DFT results

Compound & Space group & Functional & Result \\
\hline
Sr(H2SO4)(HSO4)2 & P-1 & r2SCAN+rVV10 & hole effective density of states (Nv) at 300 K 1.9e+21 cm^-3; energy separation ΔE to the next valence band 0.05 eV \\
Sr6ScCr(BO3)6 & R-3 & r2SCAN+U & hole effective density of states (Nv) at 300 K 1.3e+21 cm^-3; separation of the two highest valence bands in the VBM spin channel 0.00 eV; separation of the valence-band edges of the two spin channels 0.54 eV \\
UH2Cl2 & R-3m & r2SCAN+rVV10 & hole effective density of states (Nv) at 300 K 1.8e+20 cm^-3; separation of the two highest valence bands in the VBM spin channel 0.07 eV; separation of the valence-band edges of the two spin channels 1.50 eV \\
Li4Sc3PuS8 & R-3m & DFT (r2SCAN) & hole effective density of states (Nv) at 300 K 1.4e+20 cm^-3; separation of the two highest valence bands in the VBM spin channel 0.00 eV; separation of the valence-band edges of the two spin channels 1.43 eV \\
Sr4Ni3O9 & P321 & r2SCAN+U & hole effective density of states (Nv) at 300 K 1.1e+21 cm^-3; separation of the two highest valence bands in the VBM spin channel 0.00 eV; separation of the valence-band edges of the two spin channels 0.00 eV \\
VMoF6 & Fm-3m & r2SCAN+U & hole effective density of states (Nv) at 300 K 1.2e+21 cm^-3; separation of the two highest valence bands in the VBM spin channel 0.00 eV; separation of the valence-band edges of the two spin channels 0.29 eV \\
HfVO4 & C2/m & r2SCAN+U & hole effective density of states (Nv) at 300 K 3.7e+20 cm^-3; separation of the two highest valence bands in the VBM spin channel 0.03 eV; separation of the valence-band edges of the two spin channels 1.92 eV \\
Tl2PtNp3O12 & R-3m & DFT (r2SCAN) & hole effective density of states (Nv) at 300 K 5.1e+19 cm^-3; separation of the two highest valence bands in the VBM spin channel 0.05 eV; separation of the valence-band edges of the two spin channels 0.02 eV \\
RhH2F6 & C2/c & r2SCAN+rVV10 & hole effective density of states (Nv) at 300 K 1.5e+21 cm^-3; separation of the two highest valence bands in the VBM spin channel 0.00 eV; separation of the valence-band edges of the two spin channels 0.28 eV \\
LiV(HPO4)(PO4) & P21 & r2SCAN+U & hole effective density of states (Nv) at 300 K 3.3e+20 cm^-3; separation of the two highest valence bands in the VBM spin channel 0.00 eV; separation of the valence-band edges of the two spin channels 0.94 eV \\
VSb(SeO3)4 & P21/c & DFT (r2SCAN) & hole effective density of states (Nv) at 300 K 5.1e+20 cm^-3; separation of the two highest valence bands in the VBM spin channel 0.00 eV; separation of the valence-band edges of the two spin channels 2.30 eV \\
Ba2La3Cu2CmO10 & Amm2 & DFT (r2SCAN) & hole effective density of states (Nv) at 300 K 1.6e+20 cm^-3; separation of the two highest valence bands in the VBM spin channel 0.10 eV; separation of the valence-band edges of the two spin channels 0.52 eV \\
Zn3Ni2Mn4O12 & C2/c & r2SCAN+U & hole effective density of states (Nv) at 300 K 2.9e+20 cm^-3; separation of the two highest valence bands in the VBM spin channel 0.00 eV; separation of the valence-band edges of the two spin channels 0.67 eV \\
Al2CrO5 & C2/c & r2SCAN+U & hole effective density of states (Nv) at 300 K 3.2e+20 cm^-3; separation of the two highest valence bands in the VBM spin channel 0.01 eV; separation of the valence-band edges of the two spin channels 0.65 eV \\
Mg14ZnCrO16 & Pmmm & r2SCAN+U & hole effective density of states (Nv) at 300 K 6.7e+19 cm^-3; separation of the two highest valence bands in the VBM spin channel 1.54 eV \\
C12H12CuN10O6 & P-1 & r2SCAN+rVV10 & hole effective density of states (Nv) at 300 K 1.3e+21 cm^-3; separation of the two highest valence bands in the VBM spin channel 0.39 eV; separation of the valence-band edges of the two spin channels 0.00 eV \\
Gd6BCl12 & R-3 & r2SCAN+rVV10 & hole effective density of states (Nv) at 300 K 3.2e+19 cm^-3; separation of the two highest valence bands in the VBM spin channel 1.44 eV; separation of the valence-band edges of the two spin channels 1.14 eV \\
Rb4YNp3O12 & Im-3m & DFT (r2SCAN) & hole effective density of states (Nv) at 300 K 4.6e+20 cm^-3; separation of the two highest valence bands in the VBM spin channel 0.42 eV; separation of the valence-band edges of the two spin channels 1.26 eV \\
Na2OsO5(O2) & P21 & DFT (r2SCAN) & hole effective density of states (Nv) at 300 K 2.3e+21 cm^-3; separation of the two highest valence bands in the VBM spin channel 0.00 eV; separation of the valence-band edges of the two spin channels 0.00 eV \\
MnSc2PuO8 & Cmmm & DFT (r2SCAN) & hole effective density of states (Nv) at 300 K 4.5e+20 cm^-3; separation of the two highest valence bands in the VBM spin channel 0.12 eV; separation of the valence-band edges of the two spin channels 0.38 eV \\
NaLiTcF6 & P-31c & DFT (r2SCAN) & hole effective density of states (Nv) at 300 K 2.7e+21 cm^-3; separation of the two highest valence bands in the VBM spin channel 0.00 eV; separation of the valence-band edges of the two spin channels 2.76 eV \\
Pr3Al4AmO12 & C2 & DFT (r2SCAN) & hole effective density of states (Nv) at 300 K 1e+20 cm^-3; separation of the two highest valence bands in the VBM spin channel 0.14 eV; separation of the valence-band edges of the two spin channels 1.78 eV \\
Li4GdSbO6 & C2 & DFT (r2SCAN) & hole effective density of states (Nv) at 300 K 1.3e+20 cm^-3; separation of the two highest valence bands in the VBM spin channel 0.19 eV; separation of the valence-band edges of the two spin channels 0.25 eV \\
MnCrVO4 & Imma & r2SCAN+U & hole effective density of states (Nv) at 300 K 2.2e+20 cm^-3; separation of the two highest valence bands in the VBM spin channel 0.08 eV; separation of the valence-band edges of the two spin channels 0.68 eV \\